Computed values

tetragonal La2Pd3AgAs4 (P-4m2, #115) by r2SCAN => volume per atom 20.2 Å³ per atom
rhombohedral UHSeS (R3m, #160) by r2SCAN+rVV10 => volume per atom 19.7 Å³ per atom
MnNiCu14 (Amm2) by r2SCAN => volume per atom 11.6 Å³ per atom
orthorhombic Ba3GeP4 (Pnma, #62) by r2SCAN+rVV10 => volume per atom 27.9 Å³ per atom
Cs3Rb2PuO6 (C2/m) by r2SCAN+U => volume per atom 22.0 Å³ per atom
monoclinic K2Sc2USe6 (C2/m, #12) by r2SCAN+rVV10 => volume per atom 29.0 Å³ per atom
rhombohedral BaPt2CuGa4 (R-3m, #166) by r2SCAN => volume per atom 19.2 Å³ per atom
La2Pt2Ge (Immm) by r2SCAN => volume per atom 22.7 Å³ per atom
monoclinic Ni3Sb(PO4)4 (Pm, #6) by r2SCAN+U => volume per atom 11.1 Å³ per atom
monoclinic Na3SmEr2Te6 (C2/m, #12) by r2SCAN+rVV10 => volume per atom 31.0 Å³ per atom
rhombohedral Zr2CP (R-3m, #166) by r2SCAN => volume per atom 15.7 Å³ per atom
cubic TbCu4Au (F-43m, #216) by r2SCAN => volume per atom 14.7 Å³ per atom
TlCoFe2Br8 (P1) by r2SCAN+U+rVV10 => volume per atom 30.2 Å³ per atom
K2TlPaTe4 (P2/m) by r2SCAN+rVV10 => volume per atom 37.5 Å³ per atom
tetragonal Ti2NbBi (P4/mmm, #123) by r2SCAN => volume per atom 18.6 Å³ per atom
La2InSn8 (P4/mmm) by r2SCAN => volume per atom 28.9 Å³ per atom